Calculated properties

The (311) surface of Ti2VTc in Fm-3m was studied in DFT-r2SCAN, where its surface energy equals 2.48 J m⁻². Y$_{3}$GeS$_{2}$ in P3$_{1}$12, #151 was studied in r2SCAN, for the best-conducting or the mean polarisation (remark: above a zero of ε1 at 1.22 eV that is too damped to count), where its first plasmon energy E$_{p}$ (best-conducting or mean polarisation) equals 16.97 eV. Hf5CuSb3 in P63/mcm was studied in DFT-r2SCAN, where its average volume per atom equals 20.0 Å³/atom. SrP in P$\bar{6}$2m, #189 was studied in DFT-r2SCAN, where its shear modulus G equals 29 GPa and its elastic modulus equals 73 GPa. DyHS in P-6m2 was studied in DFT-HSE06 (remark: 4f levels left out), where its calculated band-gap energy equals 2.41 eV. A (111)-oriented surface of CuFe$_{2}$InSe$_{4}$ in I$\bar{4}$2m, #121 was studied in DFT-r2SCAN, where its surface energy equals 0.42 J m⁻². Within DFT-HSE06, CaCuP in P6$_{3}$/mmc, #194 is found to have an electron complexity factor (HSE06) of 6.3, an effective mass m* of electrons along the axis of smallest mass from the HSE06 hybrid functional of 0.68 m_e, an effective mass m* of electrons along the axis of largest mass from the HSE06 hybrid functional of 0.76 m_e, a minimum vertical separation between the two lowest conduction bands near the CBM (HSE06) of 0.08 eV, an assured electron complexity factor (HSE06) of 6.3 and an assured DOS mass m$_{d}$* for electrons from HSE06 of 2.51 m_e. Within DFT-HSE06, NbCoGe in F$\bar{4}$3m, #216 is found to have a calculated minimum direct band gap of 2.00 eV. RbBaSb in Pnma (temperature: 300) was studied in Boltzmann equation in PET-MAD, on a structure that the potential relaxed and DFT didn't, where its off-diagonal share of the lattice thermal conductivity at 300 K in an MLIP-based BTE calculation equals 18.99 %, its Γ$_{4ph}$/Γ$_{total}$ of heat-carrying modes (300 K, BTE, ML potential) equals 8.8 %, its Λ at κ$_{cum}$/κ$_{L}$ = 0.5 (MLP-based phonon BTE, 300 K) equals 6.3 nm, its MLIP lattice thermal conductivity in the a direction at 300 K from the phonon BTE equals 0.76 W/(m K), its MLIP-based phonon thermal conductivity in the b direction at 300 K from Boltzmann transport theory equals 0.80 W/(m K) and its κ$_{L}$,c(300 K) from MLIP + phonon BTE equals 0.69 W/(m K). ZnAu$_{2}$O$_{4}$ in C2/m, #12 was studied in DFT-HSE06, where its calculated band-gap energy equals 2.45 eV. Rb$_{2}$Y$_{2}$Al$_{2}$OS$_{6}$ in P$\bar{3}$1m, #162 was studied in DFT-r2SCAN, where its mass density equals 3.27 g/cm³, its energy relative to competing phases equals 93 meV per atom and its E$_{coh}$ equals 4.90 eV/atom. Sn5TeS4 in Cmc21 was studied in DFT-HSE06, where its calculated band-gap energy equals 0.64 eV.